| crystal | space group | functional | remark | net moment [μB/atom] |
|---|---|---|---|---|
| TiTa$_{2}$Sb | P4/nmm | DFT-r2SCAN | - | 0.00 |
| EuTi$_{16}$Ge$_{15}$O$_{48}$ | R3 | r²SCAN+U+rVV10 | the magnetic order is undecided | 0.09 |
| CdBeSe$_{2}$ | P4$_{1}$2$_{1}$2 | r²SCAN+rVV10 | - | 0.00 |
| Y3Sc2Ga3O12 | Ia-3d | DFT-r2SCAN | - | 0.00 |
| CaBiMgO2(AsO4) | Pnma | PBE0 | - | 0.00 |
| Ni$_{13}$Ir$_{2}$O$_{16}$ | R$\bar{3}$m | r²SCAN+U | - | 0.06 |
| Ni5Ag3ZnIn9Sn2 | P3m1 | DFT-r2SCAN | - | 0.00 |
| GeSi$_{11}$C$_{12}$ | R3m | HSE06+D3 | - | 0.00 |
| copper(I) hexafluoroantimonate | Fm$\bar{3}$m | DFT-r2SCAN | - | 0.00 |
| KNa$_{3}$GeNb$_{2}$TeO$_{12}$ | R3 | DFT-r2SCAN | - | 0.00 |
| MgNiN | P4$_{2}$/mmc | DFT-r2SCAN | - | 0.33 |
| Pt$_{2}$ZnAl$_{2}$Si | I$\bar{4}$2d | DFT-PBEsol | - | 0.00 |
| K2Ba5F12 | P1 | r²SCAN+rVV10 | - | 0.00 |
| ordered Ta$_{1.25}$Nb$_{0.75}$C | Pm | DFT-r2SCAN | - | 0.00 |
| Mn4Y3CaSrK3O16 | P-1 | DFT-r2SCAN | the magnetic order is undecided | 0.43 |
| MgTi$_{4}$S$_{8}$ | F$\bar{4}$3m | DFT-r2SCAN | the magnetic order is undecided | 0.00 |
| PaCo$_{4}$In | F$\bar{4}$3m | DFT-r2SCAN | - | 0.68 |
| cesium stannate | Cmc2$_{1}$ | DFT-r2SCAN | - | 0.00 |
| Pd$_{38}$Zn$_{6}$As | Amm2 | DFT (LDA) | - | 0.00 |
| Li2ScHfN3 | P21/m | DFT-r2SCAN | - | 0.00 |
| Cd$_{3}$Sb$_{2}$O$_{6}$ | P$\bar{1}$ | DFT-r2SCAN | - | 0.00 |
| Er$_{3}$Zn$_{4}$Si$_{4}$ | Fmm2 | DFT-r2SCAN | 4f moments left out | 0.00 |
| Sc$_{2}$ON | R$\bar{3}$m | DFT-r2SCAN | - | 0.00 |
| zinc-blende boron phosphide | - | r²SCAN+rVV10 | - | 0.00 |